compound  space group  theory  density of states within about 0.4 eV of the Fermi level [states/eV per atom]
Pt<sub>3</sub>RhCu<sub>2</sub>Al<sub>6</sub>  I4mm  PBEsol  0.348
Sc<sub>6</sub>BiSb<sub>2</sub>S<sub>3</sub>  C2/m  LDA (VWN)  0.500